| Formula | Case | Theory | Remark | ¹¹⁹Sn isotropic hyperfine parameter [MHz] | Anisotropic ¹¹⁹Sn hyperfine coupling constant b (A∥ = a + 2b) [MHz] |
|---|---|---|---|---|---|
| cassiterite (SnO$_{2}$) | nearest-neighbor Ta$_{Sn}$–V$_{Sn}$ pair, charge -2, spin 1/2, about C1 symmetry, nucleus: Sn with 6 O at 2.06 to 2.08 Å, 3.57 Å from the atom with the most spin | r2SCAN on HSE06 geometries | the isotropic part lacks core polarization | 34.4 | -0.99 |